Simulation summary

crystal & space group & case & method & result \\
\hline
orthorhombic TaTi$_{3}$Si$_{4}$ & Pmmm & Ti$_{\mathrm{Si}}$[0] defect (site 2 of 2), 32 atoms/cell & PBE & electronic DOS in a window of about ±0.4 eV centered on the Fermi energy 0.681 states/eV per atom \\
La2FeO2S2 & C2/m & - & PBEsol & calculated electronic band gap 0.22 eV \\
As2Se2S & - & sheet & HSE06@PBE & calculated electronic band gap 2.26 eV \\
CaF2 & Fm-3m & neutral O interstitial, 24-atom cell, Ca-rich & MACE-MPA-0 (machine-learned potential) & defect formation energy 2.98 eV \\